We ran r2SCAN on Ba3Pd4P4 in Pmmm and found that its mean atomic volume is 22 A^3/atom. We ran r2SCAN+rVV10 on Ca2PbI6 in R-3m and found that its mean atomic volume is 41 A^3/atom. When Cu6ZrO8 in Fm-3m is calculated with r2SCAN, the mean atomic volume is 13 A^3/atom. We ran r2SCAN+rVV10 on Sc6CdTe2 in P-62m and found that its mean atomic volume is 23 A^3/atom. We ran r2SCAN on ThIrAl in P-62m and found that its mean atomic volume is 21 A^3/atom. We ran r2SCAN+rVV10 on CdZn4Se5 in I-4 and found that its mean atomic volume is 24 A^3/atom. We ran r2SCAN on Cu6FeTiSe8 in P-42m and found that its mean atomic volume is 22 A^3/atom. We ran r2SCANh on Ca7ZnMo8O32 in P1 (ISPIN = 1) and found that its mean atomic volume is 13 A^3/atom.